amorphous InGaZnO4 quenched at 3 K/ps, Zn atom (bonded to 4 O at 1.95 to 2.02 Å), no defects, quench #7 by LAK on r²SCAN geometries (remark: such values missed their lab check; a learned potential made the glass) → quadrupole coupling C_Q of ⁶⁷Zn 9.9 MHz